First-principles data

Task: estimate the rev-vdW-DF2 result for solid Hf(C5H5)2(OMe)Cl (molecular crystal, space group Pbca, 8 formula units per primitive cell, hypothetical packing copied from the Ti analogue).
Answer: shortest non-bonded Hf...C distance between molecules 4.39 Å

Q: What does transition-state theory on r²SCAN+rVV10 (no better than guessing on published processes) give for the initial uptake of Hf(NO3)4 after the inhibitor aniline (100 Pa; a full layer wherever it stays) on bare Cu(111) vs. a-SiO2 (4.1 OH/nm²) (P_prec = 10 Pa) (remark: this method missed its lab check on sticking probabilities; first steps on ideal surfaces, not a film's selectivity; one patch of a glass that a learned potential made; the limits are for a further step that takes 1 s or no time; the slab has a lower form; this approach missed its lab check on selectivity; uptake on Cu(111) is rough)?
A: The lower bound on log10(r_uptake on Cu(111) / r_uptake on SiO2) at 150 °C is -18.8, the lower bound on log10(r_uptake on Cu(111) / r_uptake on SiO2) at 250 °C is -16.0, the upper bound of log_10(r_Cu(111)/r_SiO2), r = uptake rate, at 150 °C is -15.3 and the upper bound of log_10(r_Cu(111)/r_SiO2), r = uptake rate, at 250 °C is -12.1.